Calculations on the etch step (*O)2SiF2 + CF4(g) → (*O)SiF3 + *OCF3 (CF4 breaking the Si-O back bond) on F-covered SiO2(0001) (α-quartz, 9.7 F/nm²) (A_cell = 1.44 nm²) with transition-state theory on RPBE//r2SCAN+rVV10 (remark: r2SCAN+rVV10 missed its lab check on barriers) yield a log10 of the forward rate per vacant site (s⁻¹) from the gas at a reactant partial pressure of 1 Torr and 25 °C of -78.1, a log10 of the forward rate per vacant site (s⁻¹) from the gas at a reactant partial pressure of 1 Torr and 250 °C of -44.1 and a log10 of the forward rate per vacant site (s⁻¹) from the gas at a reactant partial pressure of 1 Torr and 600 °C of -25.8.

Calculations on the reaction SbH3(g) → SbH2* + H* (dissociative adsorption) at two bonded surface atoms (bare Si and bare Si) on otherwise H-saturated Si(110) (in-plane supercell area 1.25 nm²) with transition-state theory on HSE06-D3(BJ)//r2SCAN+rVV10 with a CCSD(T) cluster correction (remark: r2SCAN+rVV10 missed its lab check on barriers) yield a log10 of the rate in s⁻¹ per unoccupied site for gas-phase reactant at 1 Torr crossing the barrier at 400 °C of 3.6, a log10 of the rate in s⁻¹ per unoccupied site for gas-phase reactant at 1 Torr crossing the barrier at 600 °C of 3.3, a log10 of the rate in s⁻¹ per unoccupied site for gas-phase reactant at 1 Torr crossing the barrier at 800 °C of 3.1, a log10 of the rate in s⁻¹ per unoccupied site for gas-phase reactant at 1 Torr crossing the barrier at 1000 °C of 3.0, a log10 k (s⁻¹) for barrier crossing from the adsorbed state, 400 °C of 10.7 and a log10 k (s⁻¹) for barrier crossing from the adsorbed state, 600 °C of 11.0.

With transition-state theory on HSE06-D3(BJ)//r2SCAN+rVV10, we obtain for the reaction SiHCl3(g) + H* → SiHCl2* + HCl(g) (exchange with a surface group; the two bonds swap partners) at a surface Ge atom next to Si on H-terminated Si(001)-(2×1) (in-plane supercell area 2.36 nm²) (remark: not checked against measurements) a log10 of the rate in s⁻¹ per unoccupied site for gas-phase reactant at 1 Torr crossing the barrier at 400 °C of -8.2, a log10 of the rate in s⁻¹ per unoccupied site for gas-phase reactant at 1 Torr crossing the barrier at 600 °C of -5.8, a log10 of the rate in s⁻¹ per unoccupied site for gas-phase reactant at 1 Torr crossing the barrier at 800 °C of -4.2, a log10 of the rate in s⁻¹ per unoccupied site for gas-phase reactant at 1 Torr crossing the barrier at 1000 °C of -3.1, a log10 k (s⁻¹) for barrier crossing from the adsorbed state, 400 °C of 0.0 and a log10 k (s⁻¹) for barrier crossing from the adsorbed state, 600 °C of 3.0.